DFT results

Ir5Sn7 (I4mm), r2SCAN-relaxed structure by HSE06 => resistivity–mean free path product for transport along a, constant-λ approximation 27.6 ×10⁻¹⁶ Ω m², ρ₀λ product along c (constant mean free path approximation) 55.1 ×10⁻¹⁶ Ω m², resistivity-mean free path product ρλ in the constant-λ approximation (from the orientationally averaged conductivity) 33.2 ×10⁻¹⁶ Ω m²
Nb2N (P-31m), Si migration by the vacancy mechanism, on Nb's site, paired with a vacancy of Nb, rich limits set by the pure elements or spontaneous vacancies, ignoring other compounds by optB86b-vdW on r2SCAN geometries (remark: the same calculation in r2SCAN missed its lab check; diffusion in real samples may be far faster) => Nb-rich activation energy for diffusion via equilibrium vacancies 5.36 eV, N-rich activation energy for diffusion via equilibrium vacancies 3.78 eV
α-quartz SiO2(0001) surface with 9.7 geminal OH groups per nm², etch step (*O)SiCl3 + HCl(g) + H2O(g) → *OH + H2O(g) + SiCl4(g) (HCl breaking the last Si-O back bond, with H2O as the proton's relay; once the site has reacted with 1 HCl), 1.44 nm² surface cell by HSE06-D3(BJ)//r2SCAN+rVV10 => calculated electronic band gap of the thin slab prior to the step, with surface states included 7.48 eV, E_HOMO (slab, before reaction, vs. vacuum) -8.95 eV, vacuum-referenced lowest unoccupied eigenvalue of the slab prior to the step -1.47 eV, calculated thin-slab band gap including surface states after the reaction step and removal of any gaseous product 7.43 eV, highest occupied energy level of the slab relative to vacuum after the reaction step and removal of any gaseous product -9.07 eV, lowest unoccupied energy level of the slab relative to vacuum after the reaction step and removal of any gaseous product -1.64 eV
the reaction CH3CH(CH3)N* + O* → CH3C(CH3)N* + OH* on Cu(111) by optB88-vdW//rev-vdW-DF2 (remark: not checked against measurements) => reaction energy relative to isolated adsorbed species, without coadsorbate interactions -0.56 eV
cation-codoped polar orthorhombic ZrO2 containing Y (6.25% of cation sites) and Ta (6.25% of cation sites), ε_biax = 0%, (001) film, one Zr28Y2Ta2O64 SQS, monodomain, axes: 1 long, 3 along P (P = 0 in fluorite) by r2SCAN+rVV10 (remark: not checked against measurements) => effective d33 of a film clamped by its substrate, along the film normal -4.64 pm/V
the gas-phase reaction [ZnCl(NEtMe)]2 → 2 ZnCl(NEtMe) by a collision-limit estimate on ωB97M-V//PBE0-D3(BJ) (remark: not checked against measurements; unsure, as CCSD(T) disagrees) => log10 k_∞ (s⁻¹), upper bound, 200 °C 1.1, log10 k_∞ (s⁻¹), upper bound, 300 °C 4.5, log10 k_∞ (s⁻¹), upper bound, 400 °C 6.9
polar orthorhombic (Pca21) ZrO2 with Sn on 3.12% of the cation sites and uncompensated vacancies on 1.56% of the O sites, stress-free, one quasi-random Zr31SnO63 cell by LDA (remark: not checked against measurements) => calculated band gap E_g (counting any defect levels) 2.50 eV
Ta(NtBu)(NEt2)3 adsorbed on hydroxylated monoclinic HfO2(-111), with 2.3 terminal OH, 2.3 bridging OH and 2.3 H2O per nm², coverage 0.57 per nm², intact by r2SCAN+rVV10 => adsorbate net charge from Bader analysis 0.10 e, adsorption-induced vacuum level shift -0.32 eV
cleavage of the CF2BrCFBr–F bond in gas-phase CF2BrCF2Br, parent molecule: 1,2-dibromotetrafluoroethane by PBE0-D3(BJ)//ωB97X-D3(BJ) (remark: not checked against measurements) => bond strength (BDE, 0 K) 4.70 eV
a parallel bilayer of SnS2 on ZrS2 sliding from AbC AbC to AbC BcA stacking, sites lettered from the bottom, anions in capitals, strained to a common lattice by optB86b-vdW (remark: not checked against measurements; sensitive to the choice of valence shells) => interlayer binding energy (in AbC AbC stacking) 21.16 meV/Å², sliding barrier (out of AbC AbC stacking) 24.75 meV per unit cell, sliding barrier per area (out of AbC AbC stacking) 2.131 meV/Å², sliding barrier (out of AbC BcA stacking) 6.49 meV per unit cell, peak interlayer shear stress (out of AbC AbC stacking) 428 MPa
polar orthorhombic Hf0.5Zr0.5O2 whose cation sites are 6.25% La and 6.25% Al, with 3.12% of the O sites vacant to compensate, σ = 0, single SQS configuration, Hf14Zr14La2Al2O62 by HSE06 on r2SCAN+rVV10 geometries (remark: not checked against measurements; the polar phase is strongly distorted) => calculated band gap E_g (counting any defect levels) 5.16 eV
4H-SiC (P63mc), N on C's site next to a vacancy of Si, 4H polytype, charge 0, spin 3/2, on the hexagonal site of C and the quasi-cubic site of Si, about Cs symmetry, nucleus: Si with 4 C at 1.84 to 1.89 Å, 1.84 Å from the atom with the most spin, mean of 3 alike by HSE06 (remark: a state with opposed spins is lower; not HSE06's ground state) => ∫(ρ↑ − ρ↓) dV over the atom's Voronoi cell 0.009 electrons, spin-up minus spin-down s occupation in the atom's PAW sphere -0.004 electrons, p-orbital spin population in the atom's PAW sphere -0.008 electrons, N_d↑ − N_d↓ in the atom's PAW sphere 0.011 electrons
sinoite (disilicon dinitride oxide), v_Si-v_O, charge -3, spin 1/2, about C1 symmetry, nucleus: N with 3 Si at 1.72 to 1.74 Å, 1.74 Å from the atom with the most spin by HSE06 => smallest-magnitude principal value of the ¹⁴N hyperfine tensor 19.9 MHz, intermediate-magnitude principal value of the ¹⁴N hyperfine tensor 20.2 MHz, largest-magnitude principal value of the ¹⁴N hyperfine tensor 29.7 MHz, core contribution to A_iso(¹⁴N) -2.69 MHz
second transition state in the aqueous cleavage of the Sn-O bond of Sn(OH)3-OIn(OH)2(H2O) (a cluster model of an oxide of In, Ga, Zn or Sn, such as IGZO or ITO) by H3PO4, 3 further explicit waters, etchant at 1 mol/L, a path on which the metal first binds the new group; at this point: Sn-O forms by B3LYP-D4/C-PCM => Sn(central)–O(leaving) bond length 2.125 Å, magnitude of the imaginary frequency ν‡ 52 1/cm, tin–oxygen separation along the forming bond 2.947 Å, angle of the bond being formed to the leaving-group bond 80 °
amorphous In-Ga-Zn oxide (In:Ga:Zn = 5:1:6), Zn atom (neighbours O at 1.88, 1.93, 1.98 and 2.07 Å; nearest metal Zn at 2.74 Å; 4.34 Å from the defect) at interstitial H (charge 0; as H on metal; nearest metals Zn at 1.7 Å, Zn at 2.0 Å, Zn at 2.5 Å, In at 2.6 Å and Zn at 3.0 Å) by r²SCAN (remark: a learned potential made the glass; the structure isn't a minimum in HSE06; the isotropic part lacks core polarization; this form is never the stable one in HSE06) => isotropic ⁶⁷Zn hyperfine coupling constant -11.0 MHz, smallest-magnitude principal value of the ⁶⁷Zn hyperfine tensor -5.6 MHz, ⁶⁷Zn hyperfine coupling A_yy (intermediate-magnitude principal value) -12.4 MHz, ⁶⁷Zn HFC tensor principal value of greatest magnitude -15.0 MHz
the intermediate in the aqueous cleavage of the Si-Cl bond of SiCl3-Cl by HF2⁻, 3 further explicit waters, etchant at 1 mol/L, associative path; at this point: adduct by B3LYP-D4/C-PCM => Si(central)–Cl(leaving) bond length 2.114 Å, Si–F bond distance (new bond) 1.697 Å, ∠(new ligand–central atom–leaving group) 89 °